DFT results

DFT-r2SCAN run on BaSr2In6O12 (P-6) finished: electrons per atom (filled shells, O 2p) = 5.0, band centre from the valence band top (filled shells, O 2p) = -1.48 eV
DFT-r2SCAN run on CsNa2Cd2F7 (#139) finished: electrons per atom (filled shells, Cs 5p) = 6.0, band centre from the valence band top (filled shells, Cs 5p) = -5.30 eV, electrons per atom (filled shells, Cd 4d) = 9.9, band centre from the valence band top (filled shells, Cd 4d) = -5.22 eV, electrons per atom (filled shells, F 2p) = 5.8, band centre from the valence band top (filled shells, F 2p) = -1.81 eV
DFT-r2SCAN run on LaCuAl11 (#12) finished: electrons per atom (filled shells, La 5d) = 2.4, band centre from the Fermi level (filled shells, La 5d) = -2.74 eV, electrons per atom (filled shells, La 4f) = 0.2, band centre from the Fermi level (filled shells, La 4f) = -1.11 eV, electrons per atom (filled shells, Cu 3d) = 9.7, band centre from the Fermi level (filled shells, Cu 3d) = -4.08 eV
DFT-r2SCAN run on Sr3Ir2Ge3 (Cmcm) finished: electrons per atom (filled shells, Ir 5d) = 8.3, band centre from the Fermi level (filled shells, Ir 5d) = -2.59 eV, electrons per atom (filled shells, Ge 4s) = 1.6, band centre from the Fermi level (filled shells, Ge 4s) = -8.60 eV, electrons per atom (filled shells, Ge 4p) = 3.2, band centre from the Fermi level (filled shells, Ge 4p) = -2.65 eV